Computed values

Hf2Ti2VSe10, freestanding sheet | HSE (remark: doubtful: the cell isn't fully relaxed) | density of states within about 0.4 eV of the Fermi level 0.161 states/eV per atom | spin polarisation near the Fermi level 31.12 % | largest spin moment on one atom 1.771 μB